Simulation summary

hydroxylated (0001) surface of wurtzite ZnO with 5.6 bridging OH groups per nm², surface O atom (bonded to Zn, and to In of the adsorbate; 0.7 Å above the adsorbate-free surface's top heavy atom) beside the adsorbed product of the step O-H* + In(NMe2)3 → O-In(NMe2)2* + HNMe2, coverage 0.92 × 10¹⁴ cm⁻² by r2SCAN ΔSCF on r2SCAN+rVV10 geometries (remark: its lab check passed, but had no case like this; the slab has an unscreened polarization field; the slab's own field lowers the top's lines by roughly 0.2 eV against the substrate's; the product may have lower forms) → core-level O 1s binding energy (from the vacuum level of the adsorbate-free surface, calibrated to one measured line) 531.59 eV, core-level O 1s binding-energy shift (relative to the substrate's own line) -1.69 eV, initial-state part of the O 1s shift (relative to the substrate's own line) -1.62 eV
F-terminated monoclinic HfO₂(001) (7.6 bridging F/nm²), surface O atom (bonded to 2 Hf, and to Si of the adsorbate; level with the adsorbate-free surface's top heavy atom) beside reacted SiCl4 (split into Cl3Si (on Hf and O) and Cl (on Hf)), coverage 0.95 × 10¹⁴ cm⁻² by PBEsol ΔSCF on r2SCAN+rVV10 geometries (remark: its lab check passed, but had no case like this; one of several forms of this termination; the surface is metastable, as it has a lower form; other products may be lower) → core-level O 1s binding energy (from the vacuum level of the adsorbate-free surface, calibrated to one measured line) 537.64 eV, core-level O 1s binding-energy shift (relative to the substrate's own line) 1.12 eV
hydroxylated α-Al₂O₃(0001) (15.3 bridging OH/nm²), surface O atom (bonded to 2 Al, and to Hf of the adsorbate; level with the adsorbate-free surface's top heavy atom; O-Al 1.82 to 1.97 Å, O-adsorbate Hf 1.90 Å) beside the adsorbed product of the step O-H* + O-HfCl3* → (O)2HfCl2* + HCl (earlier: HfCl4 binds at O-H and loses Cl as HCl), coverage 0.73 × 10¹⁴ cm⁻² by PBEsol ΔSCF on r2SCAN+rVV10 geometries (remark: its lab check passed, but had no case like this; the product may have lower forms) → core-level O 1s binding energy (from the vacuum level of the adsorbate-free surface, calibrated to one measured line) 534.69 eV, core-level O 1s binding-energy shift (relative to the substrate's own line) 0.35 eV
hydroxylated monoclinic ZrO₂(-111) surface (4.5 bridging OH/nm²), surface O atom (bonded to 3 Zr, and to C of the adsorbate; 0.6 Å below the adsorbate-free surface's top heavy atom) beside intact adsorbed hexafluorobutadiene, coverage 0.75 × 10¹⁴ cm⁻² by PBEsol ΔSCF on r2SCAN+rVV10 geometries (remark: its lab check passed, but had no case like this) → core-level O 1s binding energy (from the vacuum level of the adsorbate-free surface, calibrated to one measured line) 536.85 eV, core-level O 1s binding-energy shift (relative to the substrate's own line) 2.02 eV
α-cristobalite SiO2(101) with 4.9 single silanols per nm², surface O atom (bonded to Si, and to Ti of the adsorbate; 0.2 Å below the adsorbate-free surface's top heavy atom) beside the adsorbed product of the step O-Ti(C5Me5)(OMe)2* + O3 → O-Ti(OMe)2(C5Me5O3)* (earlier: Ti(C5Me5)(OMe)3 binds at O-H and loses OMe as MeOH), coverage 0.61 per nm² by PBEsol ΔSCF on r2SCAN+rVV10 geometries (remark: its lab check passed, but had no case like this; the product may have lower forms) → core-level O 1s binding energy (from the vacuum level of the adsorbate-free surface, calibrated to one measured line) 536.87 eV, core-level O 1s binding-energy shift (relative to the substrate's own line) -1.07 eV
OH-terminated anatase TiO₂(001) (4.7 terminal OH nm⁻²), O atom (bonded to O and 3 Ti of the surface) of adsorbed atomic O, coverage 0.78 × 10¹⁴ cm⁻² by r2SCAN ΔSCF on r2SCAN+rVV10 geometries (remark: the real surface's full reconstruction is left out; a bond of the surface opens; less sure, as electrons probably drifted into a level that the hole pulls down) → core-level O 1s binding energy (from the vacuum level of the adsorbate-free surface, calibrated to one measured line) 538.38 eV, core-level O 1s binding-energy shift (relative to the substrate's own line) 2.73 eV, final-state (screening) part of the O 1s shift (relative to the substrate's own line) 0.51 eV